When a neutral W-on-Se antisite in WMoS3Se (space group R3m) (24-atom cell) is calculated with rev-vdW-DF2, the mean outward shift of the defect site's first shell of neighbours is -0.086 Å and the largest shift of a host atom is 0.091 Å.